Within DFT (r2SCAN), monoclinic La2MgGeO6 (Cc) (species: CO2 H2O) is found to have a negative of the reaction energy for CO2 uptake of 1.23 eV per molecule, a first-step CO2 uptake by mass of 9.3 %, a negative of the reaction energy for H2O uptake of 0.80 eV per molecule and a first-step H2O uptake by mass of 8.2 %.